Simulation summary

niobium impurity at the (101̄1)[12̄10] symmetric tilt boundary in hexagonal close-packed ruthenium, Ru-site substitution, d = 2.3 Å from the GB plane, GB area per solute 0.66 nm²
functional: r²SCAN
remark: this method missed its lab check
segregation energy from a substitutional site in bulk Ru (negative if bound): -0.15 eV